{"compound": "L10 MnPd", "method": "DFT (LDA)", "remark": "not the ground state", "magnetic moment per atom [μB per atom]": 2.16}